Simulation summary

At the scalar-relativistic MP2 level, an isolated Co⁰–Cs⁰ atom pair (lowest electronic state found, head-on collision, by centre-of-mass energy) (remark: not checked against measurements; less sure, as one determinant describes the pair poorly; far from CCSD(T), as second order isn't enough) shows a minimum interatomic separation R_min in a collision at 1 eV of 1.867 Å and a minimum interatomic separation R_min in a collision at 3 eV of 1.725 Å.
At the scalar-relativistic r²SCAN level, an isolated P⁰–Ag⁰ atom pair (lowest electronic state found, relative to the separate atoms) (remark: not checked against measurements) shows an interatomic potential energy U(r) at r = 2 Å of -1.234 eV and an interatomic potential energy U(r) at r = 2.2 Å of -1.823 eV.
At the PBE0-D3(BJ)/SMD//B3LYP-D4 level, Nb–N bond cleavage in NbO(OH)2-NHNbO(OH)2 (a cluster model of an oxidized niobium nitride surface) by HF in aqueous solution (3 further explicit waters, etchant at 1 mol/L, a path on which the metal first binds the new group) (remark: this method missed its lab check; the change with temperature is unreliable; the metal has fewer neighbors than in many solids, so may react far more easily than its film; the metal may hold too few waters; ωB97M-V's barriers on metals are below measured ones; forms with a further bridge, which can be much lower, were left out) shows a log10 of the reaction rate per bond in 1/s from the Eyring equation at 80 °C with 1 M etchant of 7.8.
At the r²SCAN+rVV10 level, InMe3 adsorbed on GaN(0001), with NH2 on three in four of the top Ga atoms and NH3 on the rest (coverage 0.95 per nm², intact) (remark: the slab has an unscreened polarization field) shows a distortion energy of the surface on adsorption of 0.17 eV, an E(adsorbate in adsorbed geometry) − E(relaxed free adsorbate) of 0.19 eV, an interaction energy (E_int) of the distorted fragments, adsorbate and surface of -1.25 eV and a nonlocal dispersion contribution to the adsorption energy of -0.38 eV.
At the r²SCAN+rVV10+SOC level, Al substitutional at the S site of freestanding single-layer 2H-WS2 (remark: its spin or shape changed in this method; such values missed their lab check) shows a donor level (0/+) above Ev of 0.03 eV, a donor level (0/+) below Ec of 1.69 eV, an ε(+1/0) vs. vacuum of -5.70 eV, an acceptor level (-/0) above Ev of 1.19 eV, an acceptor level (-/0) below Ec of 0.52 eV and an ε(0/-1) vs. vacuum of -4.53 eV.
According to rev-vdW-DF2 on r²SCAN+rVV10 geometries, the reaction Si-CH3 + NH3 → Si-NH2 + CH4 of one molecule with one Si-CH3 bond in OSG (SiCOH) with one methyl group per three Si atoms (modeled as Si30C10O55H30) (at the bond with the lowest transition state found) (remark: barely checked against measurements; the glass is a bond-switching model; probably about 0.2 eV too low, to judge by coupled cluster on molecules) has an activation energy Ea from the lowest-energy pre-reaction state at the bond of 1.91 eV.
At the LAK on r²SCAN geometries level, an O atom (bonded to 1 In and 3 Zn; 2.92 Å from the defect) at an O vacancy (charge +2; the missing O was bonded to 1 In, 1 Ga and 1 Zn; nearest metals Zn at 2.4 Å, In at 2.5 Å, Ga at 2.7 Å, Zn at 3.0 Å and In at 3.2 Å) in low-density amorphous InGaZnO4 (5.53 g/cm³) (remark: such values missed their lab check; a learned potential made the glass) shows a ¹⁷O C_Q of 2.87 MHz.
According to r²SCAN, interstitial Au in zinc-blende AlAs in F-43m (remark: this charge state isn't settled) has a net atomic charge of Au from Bader analysis, defect charge state +1 of -0.88 e and a net atomic charge of Au from Bader analysis, defect charge state -1 of -1.34 e.
According to r²SCAN, an In atom (bonded to 6 O; 3.49 Å from the defect) at interstitial H (charge +1; as a hydroxyl; nearest metals Ga at 2.5 Å, Ga at 2.6 Å, Ga at 2.6 Å, In at 2.8 Å and In at 2.9 Å) in a-In-Ga-O (cation ratio In:Ga = 2:1) (remark: not checked against measurements; a learned potential made the glass; without the cell's charged background, about 0.2 eV higher per unit of positive charge; with the core hole its sign may differ) has an initial-state In 1s core-level shift (CLS) from the mean In binding energy in the defect-free film of -0.41 eV and an initial-state In 1s core-level binding energy shift relative to the same atom in the defect-free structure of 0.03 eV.
At the r²SCAN+rVV10 level, acetylacetone (enol) adsorbed on TiN(111), with a full layer of O in the places of the next N, and H on one O in three (coverage 1.08 per nm², intact) (remark: an idealized termination) shows a net atoms-in-molecules (Bader) charge on the adsorbate of 0.03 e and an adsorbate-induced work-function shift, Δφ of -0.43 eV.
At the transition-state theory on ωB97M-V//r²SCAN+rVV10 level, Mo(CO)6 adsorbed on a full inhibitor layer of pivalic acid (bound by tBuCOOH + OH* → C5H9O2* + H2O; 3.6 per nm²), less one molecule per cell, on a-Al2O3 (7.2 OH/nm²) (1.11 nm² cell) (remark: not checked against measurements; one patch of a glass that a learned potential made; the slab has a lower form; with estimated vibrations) shows an activation energy of non-dissociative desorption at 250 °C (Arrhenius) of 0.45 eV, a log10 of the rate constant for non-dissociative desorption in s⁻¹ at 150 °C of 11.0, a log10 of the rate constant for non-dissociative desorption in s⁻¹ at 250 °C of 12.1 and a log10 of the rate constant for non-dissociative desorption in s⁻¹ at 350 °C of 12.8.
According to RPBE//rev-vdW-DF2, Si3H8* decomposition to SiH3SiH2* + SiH3* on an Si-terminated MnP-type RhSi(011) slab with axes labelled so that b < a < c (remark: not checked against measurements; an adsorbate has partly split) has a reaction energy with each species adsorbed separately of -1.62 eV.
At the rev-vdW-DF2 level, cod adsorbed on Ir(211) (cod: 1,5-cyclooctadiene) (remark: this method missed its lab check) shows an adsorbate binding energy (negative = attractive) of -3.26 eV and a ΔEf [CH4(g)/H2(g) reference] of 4.93 eV.
At the r²SCAN level, an O atom (bonded to 1 In and 3 Zn at 1.93 to 2.22 Å) in a-In-Zn-O (cation ratio In:Zn = 2:1) (defect-free, quenched sample 1) (remark: such values missed their lab check; a learned potential made the glass) shows a ¹⁷O C_Q of -2.46 MHz and an electric-field-gradient (EFG) asymmetry η of 0.39.
According to HSE06 on r²SCAN+rVV10 geometries, NaTaO3 (structure type: defect pyrochlore) (stress-free, space group Fd-3m) (remark: not checked against measurements; the defect-pyrochlore cell's phonons weren't tested) has a calculated electronic band gap of 4.26 eV.
According to PBE0-D3(BJ) on r²SCAN+rVV10 geometries, one triplet O2 molecule in hydrogenated amorphous silicon (a-Si:H) containing 10% hydrogen (H12Si108 supercell) (at one cell's lowest site, centred 2.51 Å from the nearest atom of the undisturbed glass, closest contact O to H 2.53 Å) (remark: not checked against measurements; a learned potential made the glass; the search can miss sites where the gas takes an electron or reacts; for the intact gas, which may also react with the glass; another electronic state may be lower) has an insertion energy (from the gas phase, negative when bound) of -0.15 eV.
At the rev-vdW-DF2 level, SiH3SiH on the mixed nickel/silicon-terminated NiSi (111) surface (remark: this method missed its lab check; some starts fell apart, so it may be short-lived) shows a ΔEf [SiH4(g)/H2(g) reference] of -0.86 eV.
At the ωB97M-V/SMD//B3LYP-D4 with no outer waters level, the [Ti(PO4)(OH)3(H2O)]²⁻ anion in water (distorted octahedral, singlet, ligand bound by 2 phosphoryl O; ligand, in any protonation state: phosphate) shows an IAO charge on Ti of 1.46 e, a q_IAO(PO4 ligand) of -2.19 e, a net charge of the inner-sphere water molecule in the intrinsic atomic orbital basis of 0.04 e, an average OH ligand charge (IAO) of -0.44 e and a charge of the most positive hydrogen atom in the intrinsic atomic orbital basis of 0.413 e.
At the r²SCAN + Boltzmann transport with a constant mean free path level, Mg3Pd in #185 (r2SCAN structure) (remark: not checked against measurements) shows a transverse Lorentz-force magnetoresistance Δρ/ρ (mean over three axes, B × MFP = 100 T nm) of 11 %, a transverse Lorentz-force magnetoresistance Δρ/ρ (mean over three axes, B × MFP = 1000 T nm) of 160 %, an ordinary (orbital) longitudinal magnetoresistance averaged over three axes at a field–mean-free-path product of 100 T nm of 5.4 % and an ordinary (orbital) longitudinal magnetoresistance averaged over three axes at a field–mean-free-path product of 1000 T nm of 50 %.
According to transition-state theory on optB88-vdW//r²SCAN+rVV10, MoCl5 adsorbed on a full inhibitor layer of butanoic acid (bound by nPrCOOH + NH2* → C4H7O2* + NH3; 4.3 per nm²) on a-Si3N4 surface bearing 4.3 NH2 groups and 4.3 NH groups per nm² (1.16 nm² cell) (remark: not checked against measurements; its electronic state is in doubt; one patch of a glass that a learned potential made; the slab has a lower form; with estimated vibrations) has an activation energy of non-dissociative desorption at 400 °C (Arrhenius) of 0.70 eV, a log10 of the rate constant for non-dissociative desorption in s⁻¹ at 250 °C of 9.8, a log10 of the rate constant for non-dissociative desorption in s⁻¹ at 400 °C of 11.3 and a log10 of the rate constant for non-dissociative desorption in s⁻¹ at 550 °C of 12.3.
At the LAK + defect scattering theory level, a Ge substitutional on Ni (Ge_Ni) in NiAl in #221 (remark: not checked against measurements) shows a Δρ0/c in the dilute limit of 4.51 μΩ cm per at.%.
According to transition-state theory on r²SCAN+rVV10, the reaction Si2Cl6 → Si(SiCl3)Cl2* + Cl* at a full inhibitor layer of (dimethylamino)trimethylsilane (bound by SiMe3(NMe2) → SiC5H14N* + ½ H2; 2.0 per nm²), less one molecule per cell, on clean (110) surface of tungsten (1.48 nm² cell, gas at 10 Pa) (remark: not checked against measurements; an unconfirmed saddle; other bonds change too; with estimated vibrations) has a common logarithm of the net per-site reaction rate in s⁻¹ at 250 °C, competition from other reactions ignored of 4.1, a common logarithm of the net per-site reaction rate in s⁻¹ at 400 °C, competition from other reactions ignored of 4.1 and a common logarithm of the net per-site reaction rate in s⁻¹ at 550 °C, competition from other reactions ignored of 4.0.
At the HSE level, interstitial-type H defect near the interface of a monoclinic HfO2(001) layer on non-crystalline SiO2 (3.2 Å into the amorphous SiO2 from interface 2, bonded to 1 O at charge +1, bonded to 1 Si at charge -1) (remark: one site in one model; its depth differs with its charge; this method missed its lab check; includes rebonding) shows an offset ΔQ of the potential energy minima in the configuration coordinate diagram, +1/-1 of 12.0 amu^½ Å.
At the ωB97M-V//ωB97X-D3(BJ) level, the reaction HfCl3(OSiH3)(g) + e⁻ → HfCl3⁻(g) + SiH3O(g) (remark: not checked against measurements) shows a reaction threshold energy from thermochemistry at 0 K of 4.74 eV.
According to r²SCAN+rVV10//rev-vdW-DF2, the elementary step CH3N(CH2)CH2CN(CH3)CH3* + O* → CH3N(CH)CH2CN(CH3)CH3* + OH* on Ni(111) (remark: not checked against measurements) has a reaction energy with each species adsorbed separately of 0.08 eV.
According to HSE, wz-Al0.75Sc0.25N with Si and compensating vacancies on 12.5% and 4.17% of the cation lattice sites, respectively (stress-free, one quasi-random Al28Sc12Si6N48 cell) (remark: this method missed its lab check) has a calculated electronic band gap (counting any defect levels) of 3.79 eV.
According to r²SCAN+rVV10, a surface Ru atom (bonded to 9 Ru, and to Ti of the adsorbate; level with the adsorbate-free surface's top heavy atom; one of 2 alike) beside the adsorbed product of the step TiCl3* → TiCl2* + Cl* (earlier: TiCl4 dissociates at its bond to Cl) on bare Ru(0001) (coverage 0.99 per nm²) (remark: the product may have lower forms) has a lower end of the Ru–Ru bond-length range of 2.57 Å, a largest bonded Ru–Ru distance of 2.85 Å and a surface–adsorbate Ru–Ti bond length of 2.36 Å.
According to r²SCAN+rVV10 with PBEsol's Born charges and ε∞, an anatase TiO2 supercell of 12 formula units with 2 Ti replaced by Ga and 1 O vacancy (lowest arrangement found, stress-free, space group C2/m, the ideal anatase cell's axes a ≤ b, single domain at 0 K and fixed strain) (remark: this method missed its lab check) has a secant permittivity along b between ±1 MV/cm of 38.9, an induced polarization ΔP along b at E = 1 MV/cm of 3.35 μC/cm2 and a stored energy density U under an electric field of 1 MV/cm along b of 1.67 J/cm³.
According to r²SCAN with HSE06 band edges, Ge on Al's site in MgAl2O4 spinel in Fd-3m (in the growth that favours it most, with chemical potentials relative to the elements of 0 eV for Ge and -4.13 eV for Al) (remark: not checked against measurements) has a formation energy (charge +1, Fermi level at VBM) of -3.44 eV, a formation energy (charge 0, Fermi level at VBM) of 2.38 eV, a formation energy (charge -1, Fermi level at VBM) of 7.48 eV and a defect formation energy E^f for a mid-gap Fermi level of 0.15 eV.
According to CCSD(T)//ωB97X-D3(BJ), dissociative electron attachment to gas-phase CF2ICF2I yielding I⁻ and CF2ICF2 (parent molecule: tetrafluoro-1,2-diiodoethane) (remark: not checked against measurements) has a reaction threshold energy from thermochemistry at 0 K of -0.78 eV.
According to CCSD(T)//PBE0-D3(BJ), the gas-phase reaction BiMe2(NMe2) → BiMe2 + NMe2 (remark: not checked against measurements) has an enthalpy of bond dissociation at 298 K of 187.3 kJ/mol.
At the rev-vdW-DF2 level, Al(C2H5)Br2 adsorbate on Al3Ti(110), Al-terminated (remark: some starts fell apart, so it may be short-lived) shows a minimum bond length from adsorbed-species aluminum to surface titanium of 2.79 Å, a shortest adsorbate-surface Al-Al bond length of 2.96 Å, a minimum bond length from adsorbed-species bromine to surface aluminum of 2.48 Å, a maximum Al-Br bond length within the adsorbate of 2.66 Å, an Al-C bond length of the adsorbed species of 2.00 Å and an intramolecular C–C bond length of the adsorbed species of 1.53 Å.